With HSE06, we obtain for the (010) surface of monoclinic Na3In2CoO6 (C2/m) (9.4 Å film) a conduction band minimum below the vacuum level of 2.79 eV.

Calculations on V_Si^0 in tetragonal ordered Sn0.5Si0.5O2 (P-421m) (24-atom cell) with HSE06 yield a calculated maximum gap around the Fermi energy of 2.048 eV, a calculated gap between the highest occupied and lowest unoccupied levels of 0.320 eV, a total magnetization of the cell of 4 Bohr magnetons and a largest on-site spin moment of 0.675 Bohr magnetons.

Calculations on the (11-20) surface of rhombohedral ordered Sn0.5Ge0.5 (R-3m) (4.3 Å film, hydrogen-capped) with r²SCAN yield a conduction band minimum below the vacuum level of 3.33 eV.

Calculations on the (11-20) surface of rhombohedral ordered Sn0.25Si0.75 (R3m) (4.1 Å film, hydrogen-capped) with HSE06@PBE yield a calculated Eg^dir of 2.696 eV.

Calculations on cubic Fe2CoRh (Fm-3m) with r²SCAN yield a net magnetic moment μ of 2.28 Bohr magnetons per atom.

With GGA-PBE, we obtain for a neutral Si-on-Pb antisite in PbSiC2 (R3m) (under -1% of biaxial strain in the (0001) plane (on the ordered crystal's own axes), 28-atom cell, from the pure elements) (remark: doubtful) an energy of formation of -4.08 eV.

Calculations on cubic LaB6 (Pm-3m) with GGA-PBE (remark: doubtful) yield a DOS near EF (about ±0.4 eV) of 0.135 states/eV per atom.

Calculations on the (100) surface of monoclinic Ge6Si (C2/m) (16.3 Å film, hydrogen-capped) with GGA-PBE yield a surface formation energy with respect to the bulk and H2 molecules of 0.404 J/m².

Calculations on the (010) surface of orthorhombic MoMn (Cmmm) (10.6 Å film) with GGA-PBEsol (remark: doubtful) yield a calculated energy gap of 0.00 eV.

Calculations on NiAs-type SnCu with r²SCAN yield a cell length a of 4.143 Å and a lattice constant c of 5.004 Å. In experiments on it, a = 4.198, c = 5.096 Å (NiAs type).

Calculations on the (001) surface of tetragonal PbWO4 (12.3 Å film) with GGA-PBE yield a surface energy per unit area of 0.23 J/m².

With LDA, we obtain for S_W^0 in rhombohedral ordered W0.5Mo0.5S2 (R3m) (24-atom cell, from the pure elements) (remark: doubtful: it includes the strain energy of another functional's geometry) an energy of formation of 6.21 eV.

With GGA-PBEsol, we obtain for the (11-20) surface of rhombohedral ordered Hg0.5Cd0.5 (R-3m) (7.1 Å film) a work function Φ of 4.18 eV.

With PET-OMat-S (machine-learned potential), we obtain for rhombohedral ordered In0.2Ga0.6Al0.2P (R3m) (remark: without LO-TO splitting) a maximum zone-center phonon frequency (no LO-TO splitting) of 438 cm^-1.

With PET-OMat-S (machine-learned potential), we obtain for the (010) surface of Ni2GeSi (Pmn21) (5.2 Å film) a surface energy per unit area of 1.50 J/m².

Calculations on a 2D sheet of Bi3SbTe6 with PBE+D3 (remark: doubtful) yield an E_vac − E_VBM of 5.30 eV.